Simulation summary

1. borosilicate glass with four B to 15 Si (modelled as Si30B8O72), reaction B-O + NH3 → B-NH2 + H-O of one molecule with one B-O bond, at one 1.36 Å bond picked as typical, with the attacked B bonded to 3 O, and the leaving O to 1 B and 1 Si at an angle of 125° to the bond, at the transition state: r²SCAN+rVV10 (remark: the glass is a bond-switching model) Bader charge of the attacked B 2.39 e, Bader charge of the leaving O -1.50 e, Bader charge of the molecule's N -1.53 e, Bader charge of the transferred H 0.61 e
2. borophosphosilicate glass with three B and two P to 14 Si (modelled as Si28B6P4O75), reaction B-O + NH3 → B-NH2 + H-O of one molecule with one B-O bond, at one 1.37 Å bond picked as typical, with the attacked B bonded to 3 O, and the leaving O to 1 B and 1 Si at an angle of 138° to the bond, before the molecule comes: r²SCAN+rVV10 (remark: the glass is a bond-switching model) Bader charge of the attacked B 2.44 e, Bader charge of the leaving O -1.64 e